First-principles data

tin germanide (SnGe3) in Cmcm, no. 63, (001) surface plane, 8.3-Å-thick slab passivated with hydrogen; r2SCAN+SOC; surface formation energy with respect to the bulk and H2 molecules 0.349 J/m²
diamond cubic Sn(311) slab, 9.9-Å-thick slab passivated with hydrogen; PET-OMAD-S (machine-learned potential); surface formation energy with respect to the bulk and H2 molecules 0.594 J/m²
tin germanide (SnGe) in P6_3/mmc, no. 194, (10-10) surface plane, 11.2-Å-thick slab passivated with hydrogen; PBEsol; surface formation energy with respect to the bulk and H2 molecules 0.370 J/m²
Ge5 Si1(100) slab in C2/m, no. 12, 11.9-Å-thick slab passivated with hydrogen; r²SCAN; surface formation energy with respect to the bulk and H2 molecules 0.304 J/m²
tin germanide (SnGe5) in Cmc2_1, no. 36, (110) surface plane, 12.3-Å-thick slab passivated with hydrogen; revTPSS (remark: doubtful: it includes the strain energy of another functional's geometry); surface formation energy with respect to the bulk and H2 molecules 0.474 J/m²
Ge3 Si1(110) slab in I-42d, no. 122, 7.9-Å-thick slab passivated with hydrogen; PBEsol; surface formation energy with respect to the bulk and H2 molecules 0.302 J/m²
Ge1 Si1 Sn2(010) slab in P2_1/m, no. 11, 8.6-Å-thick slab passivated with hydrogen; LDA (remark: doubtful: it includes the strain energy of another functional's geometry); surface formation energy with respect to the bulk and H2 molecules 0.328 J/m²
Si(100) slab in C2/m, no. 12, 12.0-Å-thick slab passivated with hydrogen; PET-MAD-S 1.6 (machine-learned potential); surface formation energy with respect to the bulk and H2 molecules 0.110 J/m²
Ge2 Si1(001) slab in P2/m, no. 10, 9.7-Å-thick slab passivated with hydrogen; PET-MAD-S 1.6 (machine-learned potential); surface formation energy with respect to the bulk and H2 molecules 0.360 J/m²
Si1 Sn1(001) slab in I2_13, no. 199, 14.3-Å-thick slab passivated with hydrogen; r2SCAN+SOC (remark: doubtful: it includes the strain energy of another functional's geometry); surface formation energy with respect to the bulk and H2 molecules 0.010 J/m²
Ge4 Si1 Sn1(010) slab in Cm, no. 8, 8.2-Å-thick slab passivated with hydrogen; GAM (remark: doubtful: it includes the strain energy of another functional's geometry); surface formation energy with respect to the bulk and H2 molecules 0.245 J/m²
tin germanide (SnGe2) in I4_1/amd, no. 141, (001) surface plane, 9.0-Å-thick slab passivated with hydrogen; r²SCAN; surface formation energy with respect to the bulk and H2 molecules 0.495 J/m²
Ge1 Si5(010) slab in P2_1/m, no. 11, 3.9-Å-thick slab passivated with hydrogen; SevenNet-0 (machine-learned potential); surface formation energy with respect to the bulk and H2 molecules 0.001 J/m²
Ge in P42/mnm, (100) surface, 11.2 Å film, hydrogen-capped; PET-MAD-S 1.6+D3(BJ) (machine-learned potential); surface formation energy with respect to the bulk and H2 molecules 0.411 J/m²
Ge3 Si2 Sn1(100) slab in C2/m, no. 12, 17.2-Å-thick slab passivated with hydrogen; HSE06 (remark: doubtful: it includes the strain energy of another functional's geometry); surface formation energy with respect to the bulk and H2 molecules 0.459 J/m²
C1 Ge3 Si2(100) slab in I-4m2, no. 119, 5.5-Å-thick slab passivated with hydrogen; r²SCAN; surface formation energy with respect to the bulk and H2 molecules -0.176 J/m²